Calculated properties

| formula | symmetry | theory | computed direct band gap [eV] |
|---|---|---|---|
| NaGeP | R3m | PBE0 | 2.925 |